With a mean-field microkinetic model on RPBE//rev-vdW-DF2 (worse than guessing on published processes), we obtain for thermal ALD of ScSi on Sc/Si-terminated ScSi(010) (axes c < a < b) from Sc(N(CH3)2)3, then SiH3N(CH3)2 (doses: 10 Pa for 2 s then 100 Pa for 10 s, with 5 s purges) (remark: this model missed its lab check; the model has no silicide that is richer in Si; growth from the precursor alone may be false; the model has no sink for the precursor's carbon, so any that stays limits growth; saturation is unsure, as dense layers rebuild the surface; no growth of ScSi, with solid C favoured; that may be false, as this functional puts deposition too far uphill) a net Sc growth per cycle (200 °C) of 0.00 atoms/nm² and a net Sc growth per cycle (300 °C) of 0.00 atoms/nm².